Calculated properties

Calculations on the band of the C-H stretch of CH2 bonded to C and N (the lower in wavenumber of 2 such; 2 modes per cell) at the reacting site after the step Si-H* + Hf(NEtMe)4 → Si-Hf(NEtMe)3* + HNEtMe on H-terminated Si(100)-(2×1) (one H per dimer atom) (cell area 1.2 nm²) with rev-vdW-DF2 (remark: the product may have lower forms) yield a harmonic vibrational frequency (intensity-weighted average) of 2863 cm^-1. With r2SCAN+rVV10, we obtain for a C atom (bonded to 2 H, N and C; one of 2 alike) of intact adsorbed SiMe3(NEt2) on Ru(0001), with a quarter layer of O in hcp hollows (2×2) (coverage 0.99 per nm²) a C–H bond length of 1.10 Å, a C–N bond length of 1.46 Å, a carbon–carbon bond length of 1.52 Å and a height along the surface normal, measured from the adsorbate-free slab's topmost heavy atom of 2.4 Å. Calculations on an isolated Be⁰–Kr⁰ atom pair (lowest state identified, spin-unrestricted SCF) with scalar-relativistic ωB97M-V (remark: unlike r2SCAN's) yield a net unpaired electron count at an internuclear distance of 0.45 Å of 0.00 and a net unpaired electron count at an internuclear distance of 0.6 Å of 0.00. Calculations on the reaction C5H14NSi* + H2O → SiMe3(NMe2) + OH* at a full inhibitor layer of (dimethylamino)trimethylsilane (bound by SiMe3(NMe2) → SiC5H14N* + ½ H2; 2.0 per nm²) on clean Mo(110) surface (at a gas pressure of 10 Pa, in a 1.54 nm² simulation cell) with transition-state theory on rev-vdW-DF2//r2SCAN+rVV10 (remark: r2SCAN+rVV10 missed its lab check on layers' densities and losses; includes a rearrangement of the surface) yield an activation energy of the reaction from the adsorbed state, from the local Arrhenius slope at 250 °C of 0.41 eV and a log10 of the first-order rate constant for reaction of the adsorbed species, in s⁻¹, at 250 °C of 8.7. Calculations on a C atom (in C8H21HfO4; bonded to 2 H, O and C; C-O 1.45 Å, C-C 1.51 Å) of reacted Hf(OEt)4 (turned into C8H21HfO4 (with H from the slab, on O)) on silanol-terminated SiO2 (α-cristobalite, (101) face) with 4.9 single ≡Si–OH sites per nm² (adsorbed at an areal density of 0.61/nm²) with r2SCAN+rVV10 (remark: other products may be lower) yield a C–H bond length of 1.09 Å and a height along the surface normal, measured from the adsorbate-free slab's topmost heavy atom of 1.9 Å. With r2SCAN+rVV10 on r2SCAN geometries, we obtain for cleavage through a sheet of Pb on Al sites in the (111) plane of Al [Fm-3m] (3.63 Pb per nm² or 1 per 4 primitive cells of the plane, neutral cell, cut between atomic planes 2.30 Å apart) (remark: the same calculation in r2SCAN missed its lab check) a segregation energy per Pb atom from the bulk to the relaxed fracture surface (negative for an embrittler) of -2.06 eV and a relative change in relaxed W_sep vs. the pure crystal of -54.5 %. Calculations on an isolated Li⁰–Sr⁰ atom pair (lowest electronic state found, relative to the separated-atom limit) with scalar-relativistic PBE0 (remark: not checked against measurements) yield an interatomic potential at 0.1 Å of 7939.2 eV, an interatomic potential at 0.125 Å of 5503.2 eV, an interatomic potential at 0.15 Å of 3984.2 eV, an interatomic potential at 0.2 Å of 2298.4 eV, an interatomic potential at 0.25 Å of 1470.9 eV and an interatomic potential at 0.3 Å of 1016.5 eV. With ωB97X-D3(BJ), we obtain for the transition state of the gas-phase silylation CuCl + SiH4 → Cu(SiH3) + HCl (singlet path) a r_H–Cl (forming bond) of 1.70 Å and a H–Cl Mayer bond order (forming bond) of 0.34. Calculations on S solute at the fcc Ir Σ5 (001) twist grain boundary (A = 0.74 nm² per solute) with RPBE (remark: only its sign in r2SCAN was checked against measurements) yield a Rice-Wang embrittlement energy per solute atom, signed negative for embrittlers and positive for cohesion enhancers, solute at its lowest-energy site on either fracture surface of -3.55 eV. With scalar-relativistic Hartree-Fock, we obtain for an isolated Sb⁰–Tl⁰ atom pair (lowest state identified, spin-unrestricted SCF) (remark: unlike r2SCAN's) a net unpaired electron count at an internuclear distance of 0.5 Å of 2, a net unpaired electron count at an internuclear distance of 0.6 Å of 6 and a net unpaired electron count at an internuclear distance of 2 Å of 2. Calculations on an In atom (bonded to 6 O at 2.05 to 2.50 Å) in amorphous InGaZnO4 of low density (5.24 g/cm³) (defect-free, quenched sample 8) with LAK on r2SCAN geometries (remark: such values missed their lab check, which had only other elements; a learned potential made the glass) yield a C_Q (e²qQ/h) of ¹¹⁵In of 315 MHz. Calculations on a shorted MIM capacitor with a wurtzite AlN(0001) dielectric and Mo(110) electrodes (8 cation planes thick, bcc Mo strained to fit the film, abrupt single-domain model, polarized from bottom to top, with one N moved from the film's outermost layer into the electrode at the top interface, one per 42 Å², neutral cell) with PBEsol on r2SCAN+rVV10 geometries (remark: not checked against measurements) yield an energy change on moving that nitrogen atom into the electrode of 2.42 eV. With CCSD(T)//ωB97X-D3(BJ), we obtain for the gas-phase dissociative ionization e⁻ + iPrCp → C8H10 (SMILES CC(C)C1=CC=C[C]1) + H⁺ + 2 e⁻ (parent molecule: isopropylcyclopentadienyl radical) (remark: not checked against measurements) a thermochemical threshold at 0 K of 18.44 eV. Calculations on Y-O bond breaking by OH⁻(aq) in Y2O3 modeled as an YCl2(H2O)-OY(OH)2(H2O) cluster (with 3 extra water molecules treated explicitly, 1 mol L⁻¹ etchant, via hydrolysis) with ωB97M-V/C-PCM//B3LYP-D4 (remark: this method missed its lab check; the change with temperature is unreliable; rough, as its top isn't a saddle; the metal has fewer neighbors than in many solids, so may react far more easily than its film; the metal may hold too few waters; ωB97M-V's barriers on metals are below measured ones; forms with a further bridge, which can be much lower, were left out) yield a log10 of the reaction rate per bond in 1/s from the Eyring equation at 80 °C with 1 M etchant of 0.9. Calculations on gaseous TiFCl (name: chlorofluorotitanium) with PBE0-D3(BJ)//ωB97X-D3(BJ) (remark: not checked against measurements; a ground state's spin is unsure) yield an adiabatic EA of 1.01 eV and an E(neutral) − E(anion) at the anion's equilibrium geometry of 1.11 eV. With hybrid DFT (HSE06), we obtain for Ni replacing Ga (Ni(Ga)) in β-Ga2O3 (charge 0, spin 1/2, on the Ga site with 6 O at a mean 2.00 Å, about C1 symmetry, nucleus: Ga with 6 O at 1.90 to 2.12 Å, 3.04 Å from the atom with the most spin) (remark: the isotropic part lacks core polarization) a ⁶⁹Ga A-tensor eigenvalue of least magnitude of -12.3 MHz, a ⁶⁹Ga principal hyperfine coupling constant (second largest in magnitude) of -12.6 MHz and a largest-magnitude principal value of the ⁶⁹Ga hyperfine tensor of -14.2 MHz.